[GGA-PBEsol] trigonal CoAgCu (P3m1), (11-20) facet, film 6.6 angstroms in thickness (remark: not the ground state): surface energy γ = 1.49 J/m²
[PBEsol+D3(BJ)] cubic AuAlGa (F-43m), (1 1 0) facet, film 8.5 angstroms in thickness (remark: doubtful: it includes the strain energy of another functional's geometry): surface energy γ = 1.59 J/m²
[PET-OMat-S (machine-learned potential)] hexagonal ordered Hf0.5Zr0.5N (P-6m2), (11-20) facet, film 7.9 angstroms in thickness: surface energy γ = 1.94 J/m²
[r²SCAN] monoclinic silver(I) carbonate, (0 0 1) facet, film 9.8 angstroms in thickness: surface energy γ = 0.46 J/m²
[PET-MAD-S 1.6 (machine-learned potential)] 2H-zinc(II) sulfide, (11-20) facet, film 3.8 angstroms in thickness: surface energy γ = 0.43 J/m²
[DFT-LDA] HfVGe (I4/mmm), (001) surface, 21.6 Å film (remark: doubtful: it includes the strain energy of another functional's geometry): surface energy γ = 1.99 J/m²
[GGA-PBE] rhombohedral RuRh (R-3m), (11-20) facet, film 5.3 angstroms in thickness: surface energy γ = 2.78 J/m²
[MACE-MPA-0 (machine-learned potential)] WP (P63mc), (10-10) surface, 10.4 Å film: surface energy γ = -0.06 J/m²
[GGA-PBE] MgCdZn2Te4 (Cm), (010) surface, 11.2 Å film: surface energy γ = 0.24 J/m²
[CHGNet 0.3.0 (machine-learned potential)] low quartz (silicon dioxide), (0001) facet, film 7.3 angstroms in thickness: surface energy γ = 2.10 J/m² [lab value: SiO2 (quartz, P3121): mean surface energy = 0.78 J/m² (powder)]
[GGA-PBEsol] hexagonal MoRu (P-6m2), (11-20) facet, film 8.2 angstroms in thickness: surface energy γ = 2.94 J/m²
[PET-OMAD-S (machine-learned potential)] trigonal TaNbC (P3m1), (11-20) facet, film 7.8 angstroms in thickness: surface energy γ = 3.33 J/m²